hybrid DFT (HSE06) gives ScIrSi3 [I4mm] (on the lattice of YIrSi3) (remark: without LO-TO splitting) a highest zone-center phonon frequency of 435 cm⁻¹. DFT (PBEsol) predicts that MgHg2ZnS4 [I-42m] (remark: without LO-TO splitting) has a highest zone-center phonon frequency of 333 cm⁻¹.